Computed values

- substitutional Zn on the Ru site in amorphous Ru50Ti50, mean over sites: r2SCAN meta-GGA (remark: a learned potential made the glass) electrons lost by Zn according to Bader charge analysis -0.49 e, Zn Bader volume 15.4 Å^3, μ(Zn) 0 μ_B, separation of the zinc atom from its closest neighbor 2.54 Å
- c-In2O3, Zn_In–Ga_In complex, charge -1, on the In site with 6 O at 2.18 Å and the In site with 6 O at 2.13 to 2.23 Å, atom: Zn with 6 O at 2.07 to 2.30 Å, part of the defect: r2SCAN meta-GGA Zn Bader charge q (ground state) 1.35 e
- clean wurtzite ZnO(10-10), surface Zn atom (bonded to 3 O, and to Br of the adsorbate; level with the adsorbate-free surface's top heavy atom; Zn-O 1.89 to 1.99 Å, Zn-adsorbate Br 2.59 Å) beside reacted HBr (split into Br (on Zn) and H (on O)), coverage 0.75 per nm²: r2SCAN on r2SCAN+rVV10 geometries (remark: other products may be lower) ground-state QTAIM charge of Zn 1.23 e, QTAIM charge of Zn in the presence of the core hole, including the hole's charge 1.78 e
- VN (P-6m2), Zn_i: r2SCAN meta-GGA (remark: a structure wasn't relaxed in its final electronic state) QTAIM atomic charge q(Zn) 0.30 e, Zn magnetic moment 0 μ_B, Ω_rel 16.6 Å^3, closest Zn-N contact 1.79 Å, closest Zn-V contact 2.22 Å
- Ta5N6 (P63/mcm), Zn_Ta, the lowest of the inequivalent sites: r2SCAN meta-GGA QTAIM atomic charge q(Zn) 1.26 e, Zn magnetic moment 0 μ_B, Ω_rel -1.0 Å^3, closest Zn-N contact 2.15 Å
- bare Si0.5Ge0.5(100) in the p(2×2) buckled-dimer reconstruction, Zn atom (bonded to 2 C, and to Ge of the surface) of intact adsorbed ZnEt2, coverage 0.82 per nm²: r2SCAN on r2SCAN+rVV10 geometries (remark: one random arrangement of the alloy; at best metastable, as a reacted form is lower) ground-state QTAIM charge of Zn 0.71 e, QTAIM charge of Zn in the presence of the core hole, including the hole's charge 1.20 e, Bader electrons gained by the adsorbate upon core-hole creation (overestimates the charge transfer) 0.26
- hydroxylated monoclinic HfO2(001), with 7.6 bridging OH per nm², Zn atom (in C2H5Zn; bonded to C, and to 3 O of the surface) of the adsorbed product of the step O-H* + ZnEt2 → O-ZnEt* + C2H6, coverage 0.95 per nm²: r2SCAN on r2SCAN+rVV10 geometries (remark: the product may have lower forms) ground-state QTAIM charge of Zn 1.04 e, QTAIM charge of Zn in the presence of the core hole, including the hole's charge 1.62 e, Bader electrons gained by the adsorbate upon core-hole creation (overestimates the charge transfer) 0.23
- Ru(0001) (clean surface), Zn atom (bonded to 2 C, and to 2 Ru of the surface) of intact adsorbed ZnMe2, coverage 0.99 per nm²: r2SCAN on r2SCAN+rVV10 geometries (remark: at best metastable, as a reacted form is lower) ground-state QTAIM charge of Zn 0.67 e, QTAIM charge of Zn in the presence of the core hole, including the hole's charge 1.05 e, Bader electrons gained by the adsorbate upon core-hole creation (overestimates the charge transfer) 0.67
- zinc-blende ZnSe (F-43m), In on Zn's site, charge +1, atom: Zn with 4 Se at 2.44 to 2.49 Å, 4.1 Å from the defect: r2SCAN meta-GGA Zn Bader charge q (ground state) 0.80 e, shift in the QTAIM atomic charge of Zn from its value in the defect-free crystal 0.00 e